Simulation summary

crystal  symmetry  case  functional  remark  result
AgAlZr2O6  P4/mmm  -  PBEsol  doubtful: the average over energy may be far from the value at the Fermi level itself, and can even change the other way  electronic DOS in a window of about ±0.2 eV centered on the Fermi energy 0.160 states/eV per atom
Cd3ZnS3Se  Pm  +0.75% uniaxial strain along [010]  r2SCAN  -  me* 0.15 m_e
Sc7AlN8  P2/m  -  PW91  -  calculated band-gap energy 0.15 eV
HfTiSi2C4  P3m1  -3% biaxial strain parallel to (0001)  B3LYP  -  calculated band-gap energy 2.17 eV
Ti3SiO8  Cmmm  -  PBEsol  -  V/N 9.7 A^3/atom
YLu3Ni4Sb4  P-43m  at 3 GPa  MACE-MPA-0 (machine-learned potential)  without LO-TO splitting  highest Γ-point phonon frequency 220 cm⁻¹
Sr2BiNbO6  Amm2  -  SevenNet-0 (machine-learned potential)  -  Voigt–Reuss–Hill shear modulus 10.50 GPa; VRH Young's modulus 28.90 GPa; Poisson's ratio νH in the Hill approximation 0.376; polycrystalline longitudinal elastic wave velocity vl 3.674 km/s; isotropic aggregate VS 1.639 km/s; Debye temperature (elastic) 190.0 K
In2AlAs2Sb  P3m1  -  PBE  without LO-TO splitting  highest Γ-point phonon frequency 328 cm⁻¹
wurtzite BeSe  P63mc  -  LDA  doubtful: it includes the strain energy of another functional's geometry  formation energy from the elements -0.82 eV per atom
Bi3SbSe3Te3  Cm  -  r2SCAN  -  calculated direct gap Eg,dir 0.286 eV
1T-TiS2  -  -  rev-vdW-DF2  without LO-TO splitting  highest Γ-point phonon frequency 372 cm⁻¹
ZrHfS2Se2  -  sheet, on the lattice of ZrPtS2Se2  optB88-vdW  -  valence band maximum below the vacuum level 5.81 eV
BaSc2HfO6  R32  -  HSEsol  -  calculated band-gap energy 4.17 eV
In6P5As  P3m1  -  GFN1-xTB (tight binding)  -  Voigt–Reuss–Hill shear modulus 22.65 GPa; VRH Young's modulus 60.91 GPa; single-crystal elastic constant C11 100.0 GPa; single-crystal elastic constant C12 50.73 GPa; single-crystal elastic constant C13 44.79 GPa; single-crystal elastic constant C33 106.6 GPa
Ru3Co2Ni  P-3m1  -  PBE  -  electronic DOS in a window of about ±0.2 eV centered on the Fermi energy 1.302 states/eV per atom; spin polarisation near the Fermi level -4.85 %; max. atomic spin moment ms 1.034 μB
W3MoTeSe7  Pm  -3% biaxial strain parallel to (001)  MACE-MPA-0+D3(BJ) (machine-learned potential)  -  ΔE vs. the undeformed cell 27.41 meV/atom; average in-plane normal stress (+ tensile, − compressive) -7.035 GPa
TiSiC2  R3m  -1% biaxial strain parallel to (0001)  WC  doubtful  me* 0.79 m_e
Na2TaNbO6  R3  +2% biaxial strain in the (0001) plane, other dimensions held  MACE-MPA-0 (machine-learned potential)  -  ΔE vs. the undeformed cell 7.703 meV/atom; average in-plane normal stress (+ tensile, − compressive) 4.608 GPa
HfPtSe4  P2/m  -  PET-OMAD-S+D3(BJ) (machine-learned potential)  -  V/N 20.7 A^3/atom
Zr2TiN3  Immm  -  PBE  doubtful: it includes the strain energy of another functional's geometry  formation energy from the elements -1.89 eV per atom
Ca3AsCl3  Pm-3m  -  PBEsol  without LO-TO splitting  highest Γ-point phonon frequency 243 cm⁻¹
β-InSe  P63/mmc  -1.5% biaxial strain in the (0001) plane  PBE+D3  -  V/N 29.7 A^3/atom
Pb4SeSTe2  P4/mmm  shear strain of +1.5% between the [001] and [110] directions  WC  -  ΔE vs. the undeformed cell 0.340 meV/atom; shear component of the stress tensor 0.232 GPa
InAl2P3  P3m1  -  PBEsol  -  unit-cell parameter a 3.962 Å; c lattice constant 9.718 Å; density 3.290 g/cm3; average nearest-neighbor distance 2.390 Å